Computed values

| Compound | Symmetry | System | Method | Result |
|---|---|---|---|---|
| orthorhombic Ca1 Ge1 Mg1 O4 | Pnma | - | hybrid DFT (HSE06) | computed minimum direct energy gap 5.59 eV; crystallographic density Dx 3.71 g/cm^3; energy relative to competing phases -6 meV atom⁻¹ |
| triclinic Al7 Ge8 O28 Sb1 | P1 | gap: HSE06, wavelength: 589, thickness: 500 | an independent-particle absorption spectrum (r²SCAN, shifted to HSE06's gap) | computed absorption onset offset E_onset − Eg 0.23 eV; real refractive index (589 nm) 1.77; optical anisotropy Δn (589 nm) 0.045 |